Simulation summary

PBE gives TiTaO4 (Pmn21) (+1% biaxial strain in the (100) plane) a longest distance from O to its first shell of neighbours of 2.126 Å and a strain normal to the (100) plane of -0.815 %.

PBEsol gives BiSbO₄ (No. 14) (ε_biax = -1.5% in the (001) plane) a longest distance from O to its first shell of neighbours of 2.008 Å and a strain normal to the (001) plane of 2.242 %.

PBE gives Mg₅ZnO₆ (No. 12) (ε_biax = -1% in the (001) plane) a longest distance from O to its first shell of neighbours of 2.170 Å and a strain normal to the (001) plane of 0.642 %.

PBEsol gives GeSiO4 (Cmmm) (+1% biaxial strain in the (001) plane) a longest distance from O to its first shell of neighbours of 1.950 Å and a strain normal to the (001) plane of -0.553 %.

PBEsol predicts that Ta2O5 (Cmmm) (+3% uniaxial strain along [100]) has a longest distance from O to its first shell of neighbours of 2.166 Å and a mean transverse strain of -0.808 %.

PBEsol predicts that ordered Mg₀.₆Zn₀.₄O (No. 12) (uniaxial strain ∥ [001]: -1.5%) has a longest distance from O to its first shell of neighbours of 2.131 Å and a mean transverse strain of 0.347 %.

PBEsol gives CoZnO2 (Cm) (-2% biaxial strain in the (001) plane) a longest distance from O to its first shell of neighbours of 1.981 Å and a strain normal to the (001) plane of 3.171 %.

PBE gives ordered Mg₀.₂₅Zn₀.₇₅O (No. 8) (ε_biax = +1.5% in the (001) plane) a longest distance from O to its first shell of neighbours of 2.028 Å and a strain normal to the (001) plane of -1.656 %.

PBEsol gives Ti₂S₃O (No. 38) (uniaxial strain ∥ [010]: -1.6%) a longest distance from O to its first shell of neighbours of 2.042 Å and a mean transverse strain of 0.261 %.

PBEsol predicts that Sr₂LaNbO₆ (No. 25) has a longest distance from O to its first shell of neighbours of 2.359 Å.

PBE predicts that Nb2ZrO6 (Immm) (-2.25% biaxial strain in the (001) plane) has a longest distance from O to its first shell of neighbours of 2.544 Å and a strain normal to the (001) plane of 2.331 %.

PBEsol gives WIr3O8 (C2/m) (-0.75% biaxial strain in the (100) plane) a longest distance from O to its first shell of neighbours of 2.043 Å.

PBEsol predicts that HfZrO4 (Cmmm) (-1.6% uniaxial strain along [001]) has a longest distance from O to its first shell of neighbours of 2.105 Å and a mean transverse strain of 0.537 %.

PBEsol gives BiNbO4 (Cmmm) (at 8 GPa) a longest distance from O to its first shell of neighbours of 2.026 Å and a change in volume of -4.411 %.

PBEsol gives SrPbZr₂O₆ (No. 25) (uniaxial strain ∥ [010]: +0.5%) a longest distance from O to its first shell of neighbours of 2.223 Å and a mean transverse strain of -0.139 %.

PBEsol gives ordered Ta₀.₂₅Nb₀.₇₅O₂ (No. 65) (ε_biax = +2% in the (001) plane) a longest distance from O to its first shell of neighbours of 2.088 Å and a strain normal to the (001) plane of -1.805 %.

PBEsol predicts that θ-Al₂O₃ (No. 12) (ε_biax = -0.8% in the (001) plane) has a longest distance from O to its first shell of neighbours of 1.990 Å and a strain normal to the (001) plane of 0.457 %.

PBEsol predicts that PdCrO₂ (No. 12) (ε_biax = +1% in the (001) plane) has a longest distance from O to its first shell of neighbours of 1.996 Å and a strain normal to the (001) plane of -0.577 %.

PBE gives high-temperature clinoenstatite (MgSiO₃) (uniaxial strain ∥ [100]: +0.5%) a longest distance from O to its first shell of neighbours of 1.682 Å and a mean transverse strain of -0.151 %.

PBE predicts that TiVO₄ (No. 26) (ε_biax = +2% in the (001) plane) has a longest distance from O to its first shell of neighbours of 1.999 Å and a strain normal to the (001) plane of -1.564 %.

PBE gives ZnGeO₃ (No. 15) (uniaxial strain ∥ [001]: +2.4%) a longest distance from O to its first shell of neighbours of 2.101 Å and a mean transverse strain of 0.006 %.

PBEsol gives Pb₂TiHfO₆ (No. 38) a longest distance from O to its first shell of neighbours of 2.073 Å.

LDA predicts that BaPbZr₂O₆ (No. 25) (ε_biax = -3% in the (001) plane) has a longest distance from O to its first shell of neighbours of 2.328 Å and a strain normal to the (001) plane of 3.381 %.

LDA gives KCoO2 (Cmme) a longest distance from O to its first shell of neighbours of 1.971 Å.